Calculated properties

When Sr2HfZrO6 (space group Pmm2) (at 12 GPa) is calculated with PBEsol, the theoretical smallest direct gap is 3.756 eV.